crystal & space group & method & result \\
\hline
Zn$_{3}$HfMg$_{2}$ & P4/mmm & r2SCAN meta-GGA & density of states within about 0.2 eV of the Fermi level 0.361 states/eV per atom \\
NiHfTi$_{2}$ & P4/mmm & DFT (PBEsol) & lowest optical phonon at the zone centre (negative if imaginary) 119.2 cm⁻¹; resistivity from phonons at 300 K (in the basal plane) 39.03 μΩ cm; resistivity from phonons at 300 K (along c) 47.17 μΩ cm; electron-phonon coupling constant λ 0.528; electrons' mean free path at 300 K 3.060 nm \\